Simulation summary

| compound | case | theory | remark | stable charge q between the valence and conduction band edges of a-In2O3 [e] |
|---|---|---|---|---|
| V_O with added H near the a-HfO2/a-In2O3 interface | in the amorphous HfO2, 0.0 Å away from interface 1 | TASK | one site in one model; shallow levels aren't counted; the passivant doesn't stay bonded at the defect; the defect moves or rebonds away from this site; its depth differs with its charge | 3 |